## bixbyite indium sesquioxide in Ia-3, (C_{O} + F_{O}) complex, charge 0, spin 1/2, about C1 symmetry, nucleus: In with 1 C at 2.11 Å and 4 O at 2.14 to 2.28 Å, 2.11 Å from the atom with the most spin
HSE06 results
remark: this charge is never the stable one; the isotropic part lacks core polarization
isotropic ¹¹⁵In hyperfine coupling a: -250 MHz
axial ¹¹⁵In hyperfine coupling b (A∥ = a + 2b): 10.0 MHz